[PBE] monoclinic W3HfO8 [P2/m, monoclinic]: mass per unit volume = 10.10 g/cc, avg. NN distance r_NN = 1.998 Å, a-axis lattice constant = 4.970 Å, b = 2.864 Å, c = 9.910 Å, β (conventional cell) = 90.86 °